[rVV10] C4Te6 (space group No. 14): lowest optical phonon frequency at Γ (imaginary shown as negative) = 27.03 cm-1
[PET-OMat-S (machine-learned potential)] Ti8Co3Cu (space group C222): lowest optical phonon frequency at Γ (imaginary shown as negative) = 69.66 cm-1
[DFT (r2SCAN)] FeYC2 (space group No. 38) (remark: doubtful): lowest optical phonon frequency at Γ (imaginary shown as negative) = 107.7 cm-1
[PET-OMAD-S (machine-learned potential)] ZnCdHgSe3 (space group No. 44): lowest optical phonon frequency at Γ (imaginary shown as negative) = 27.12 cm-1
[MACE-MPA-0 (machine-learned potential)] plutonium (Pu) (space group No. 70), (010) plane strained biaxially by +2.4%: lowest optical phonon frequency at Γ (imaginary shown as negative) = 127.8 cm-1
[PET-OMAD-S (machine-learned potential)] ordered Hg0.6Zn0.4S0.2Te0.8 (space group No. 160): lowest optical phonon frequency at Γ (imaginary shown as negative) = 13.66 cm-1
[DFT-PBEsol] Fe5Al4Ge (space group P4/mmm): lowest optical phonon frequency at Γ (imaginary shown as negative) = 102.1 cm-1
[rev-vdW-DF2] ZrTeHI (space group No. 160): lowest optical phonon frequency at Γ (imaginary shown as negative) = 91.18 cm-1
[hybrid DFT (HSE06)] GaNi2Eu (space group No. 194): lowest optical phonon frequency at Γ (imaginary shown as negative) = 37.92 cm-1
[PET-OMat-S (machine-learned potential)] Ti3Pt2Si4 (space group No. 156): lowest optical phonon frequency at Γ (imaginary shown as negative) = 68.67 cm-1
[rVV10] alpha-tetrathiafulvalene (C6H4S4): lowest optical phonon frequency at Γ (imaginary shown as negative) = 40.88 cm-1
[DFT (LDA)] HgPbS2 (space group No. 123): lowest optical phonon frequency at Γ (imaginary shown as negative) = 35.26 cm-1
[SevenNet-0+D3(BJ) (machine-learned potential)] Si2H2Cl4 (space group No. 14): lowest optical phonon frequency at Γ (imaginary shown as negative) = 33.58 cm-1
[PET-OMat-S+D3(BJ) (machine-learned potential)] C6H6N2O2Te (space group No. 2), under an applied pressure of 1 GPa: lowest optical phonon frequency at Γ (imaginary shown as negative) = 55.70 cm-1
[PET-MAD-S 1.6+D3(BJ) (machine-learned potential)] AgNa2F3 (space group No. 164): lowest optical phonon frequency at Γ (imaginary shown as negative) = 72.12 cm-1
[SevenNet-l3i5 (machine-learned potential)] Zn3Ni4Fe (space group No. 123): lowest optical phonon frequency at Γ (imaginary shown as negative) = 69.52 cm-1